Computed values

1. vacancy-mediated diffusion of substitutional Cr paired with a vacancy on the Ni sublattice along the Σ3 (111)[1-10] symmetric tilt boundary of CsCl-type NiAl: GGA-PBEsol (remark: not checked against measurements; a path might leave an antisite behind; a lower path may exist) activation energy for migration along [1-10] 2.61 eV, activation energy for migration along [11-2] 2.61 eV, lowest activation energy for migration along the boundary minus that in the bulk -0.13 eV, migration barrier in the easiest direction minus the bulk's, plus the segregation energy -0.63 eV
2. WSi2 (No. 139), Os diffusion by exchange with a vacancy, on the W sublattice, in a pair with one W vacancy: r2SCAN meta-GGA (remark: not checked against measurements; an upper bound; activation energies built on it missed their lab check) in-plane migration barrier, (001) plane 7.01 eV, upper limit on the migration energy for diffusion in all three dimensions 9.01 eV, E_saddle,max (solute hops) − E_min (solute–vacancy pair) 5.64 eV
3. TaB2 (No. 191), Li diffusing interstitially: optB86b-vdW on r²SCAN geometries (remark: not checked against measurements) in-plane migration barrier, (001) plane 1.16 eV, migration barrier in all three dimensions 1.88 eV, solution energy at the highest saddle point, relative to bulk Li 6.95 eV, E_int − E_min, with E_int for the true interstitial and E_min for the lowest-energy form, on a host site 0.79 eV, direct interstitial hopping barrier (no intermediate substitutional configuration) 0.39 eV
4. diffusion of the pair of substitutional Al and a vacancy on Si sites in bulk C11b MoSi2: GGA-PBEsol (remark: not checked against measurements) migration energy 0.62 eV
5. diffusion of the pair of substitutional Si and a vacancy on Al sites along the coincidence interface of Al3Sc(111) with Ti-terminated TiN(111), domain-matched at 1:4 surface unit cells, 0° twist, TiN carrying strains of -3.4% and -3.4%: RPBE (remark: the same calculation in r2SCAN missed its lab check; an idealized interface) activation energy for migration along [10-1] 1.29 eV, activation energy for migration along [-12-1] 1.29 eV, lowest activation energy for migration along the boundary minus that in the bulk 0.30 eV, migration barrier in the easiest direction minus the bulk's, plus the segregation energy 0.07 eV
6. IrAl (No. 221), K diffusion by exchange with a vacancy, on the Al sublattice, in a pair with one Al vacancy: RPBE on r²SCAN geometries (remark: not checked against measurements; an upper bound; activation energies built on it missed their lab check) migration barrier in all three dimensions 1.98 eV, E_saddle,max (solute hops) − E_min (solute–vacancy pair) 1.07 eV
7. Ti5Si3 (No. 193), Ir diffusing interstitially: RPBE on r²SCAN geometries (remark: not checked against measurements; a structure wasn't relaxed in its final electronic state) Em along [001] 0.36 eV, migration barrier in all three dimensions 2.30 eV, solution energy at the highest saddle point, relative to bulk Ir 0.92 eV
8. Pt (No. 225), diffusion of Pt-site Ag via Pt vacancies, path: the lowest for long-range travel: GGA-PBEsol migration barrier 1.31 eV
9. Hf (No. 194), Zr diffusion by exchange with a vacancy, on the Hf sublattice, in a pair with one Hf vacancy: optB86b-vdW on r²SCAN geometries (remark: not checked against measurements) migration barrier in all three dimensions 0.94 eV, E_saddle,max (solute hops) − E_min (solute–vacancy pair) 0.72 eV, solute–vacancy binding energy (positive = attractive) 0.03 eV
10. RuSi (No. 221), Be diffusion by exchange with a vacancy, on the Ru sublattice, in a pair with one Ru vacancy: RPBE on r²SCAN geometries (remark: not checked against measurements; an upper bound; activation energies built on it missed their lab check) migration barrier in all three dimensions 2.96 eV, E_saddle,max (solute hops) − E_min (solute–vacancy pair) 1.00 eV
11. Ti3SiC2 (No. 194), Os diffusing interstitially: RPBE on r²SCAN geometries (remark: not checked against measurements) in-plane migration barrier, (001) plane 1.09 eV, upper limit on the migration energy for diffusion in all three dimensions 8.64 eV, solution energy at the highest saddle point, relative to bulk Os 2.16 eV
12. rutile GeO2 (No. 136), Br diffusing interstitially, path: the lowest for long-range travel, charge -1: HSE06 hybrid DFT (remark: not checked against measurements) migration barrier 1.02 eV